At the revTPSS level, Sn2Si3C4Ge (space group R3m) (at 4.5 GPa) shows an average DOS within approximately ±0.2 eV of the Fermi level of 0.198 states/eV per atom.